DFT results

* RbK2H2F (#139): SevenNet-0 (machine-learned potential) energy of formation -0.99 eV/atom
* Hg3STe2 (010) surface (#36), 3.8 Å film: PET-OMAD-S (machine-learned potential) surface energy 0.14 J/m2